First-principles data

According to r2SCAN+rVV10, an inhibitor layer of 1,2,4-triazole (bound by triazole + NH2* → C2H2N3* + NH3) on amorphous Si3N4 with 4.3 NH2 and 4.3 NH per 100 Å² of surface (1.16 nm² cell, 0.9 molecules per nm²) (remark: one patch of a glass that a learned potential made; the slab has a lower form; this layer may not form) has a mean surface-adsorbate N-Si bond length of 1.82 angstrom, a mean Bader (QTAIM) charge of a molecule's largest adsorbed fragment of -0.85 e and a difference in cell dipole moment, inhibited minus uninhibited surface (positive if its positive end points outward) of -0.36 e Å.